Computed values

Calculations on a surface Si atom (bonded to H and 2 Si, and to Cl of the adsorbate; level with the adsorbate-free surface's top heavy atom; one of 2 alike) beside reacted Cl2 (split into 2 × Cl (on Si)) on H/Si(100)-(2×1) (1 ML, one H per dimer atom) (θ = 0.85 nm⁻²) with r²SCAN on r²SCAN+rVV10 geometries (remark: other products may be lower) yield a net Bader charge of the silicon atom in the ground state of 1.25 e, a final-state partial charge on Si from Bader analysis, including the charge of the core hole of 0.17 e and a range of initial-state Si 2p3/2 core-level shifts among like atoms (max − min) of 0.14 eV.
Calculations on the SiF₃ adsorbate on Mo(110) with rev-vdW-DF2 (remark: this method missed its lab check) yield a formation energy taking HF(g), SiH₄(g) and H₂(g) as reference states of -5.04 eV.
With ωB97M-V//ωB97X-D3(BJ), we obtain for gaseous (CH3)2CNCHCHNC(CH3)3 (remark: not checked against measurements) an adiabatic ionization potential with rearrangement of the cation of 5.34 eV.
With HSE06 on r²SCAN geometries, we obtain for a Ga atom (with a share of the trapped electrons; neighbours O at 1.87, 1.96 and 2.02 Å; nearest metal Ga at 2.63 Å; 1.26 Å from the defect) at an O vacancy (charge 0; the missing O was bonded to 2 Ga; nearest metals Ga at 1.3 Å, Ga at 1.6 Å, Ga at 3.0 Å, Ga at 3.5 Å and Ga at 3.7 Å) in am-Ga₂O₃ (remark: such values missed their lab check; a learned potential made the glass; includes a lasting rearrangement of the glass) a ⁷¹Ga quadrupolar coupling constant C_Q of -32.1 MHz and an electric field gradient asymmetry parameter of 0.64.